NaCl-type HfO, fixed HfC cell by DFT (LDA) (remark: without LO-TO splitting) → ω_max(Γ) 327 cm^-1